First-principles data

We ran r2SCAN+rVV10 on P42/nmc-phase ZrO2 (tetragonal) (epitaxially strained to the (001) plane of the polar phase at -3% biaxial strain, in its own lowest-energy orientation) and found that its mean Bader charge of Zr is 2.69 e and its mean Bader charge of O is -1.35 e.